## rutile titania, technetium substituting for titanium, charge +2, spin 1/2, about C2 symmetry, nucleus: Ti with 6 O at 1.87 to 2.04 Å, 3.04 Å from the atom with the most spin, mean of 2 alike
PBEsol on HSE06 geometries results
remark: not checked against measurements
nuclear quadrupole coupling constant CQ of ⁴⁷Ti: -14.0 MHz

## ferroelectric orthorhombic hafnium dioxide, titanium substituting for hafnium next to silicon substituting for hafnium, charge -3, spin 3/2, about C1 symmetry, nucleus: Ti with 7 O at 2.19 to 2.40 Å, part of the defect and with the most spin
HSE results
remark: not checked against measurements; a state with opposed spins is lower; the ground state is unsure; the electron may be partly the host's own
nuclear quadrupole coupling constant CQ of ⁴⁷Ti: -25.0 MHz
quadrupolar asymmetry parameter ηQ: 0.50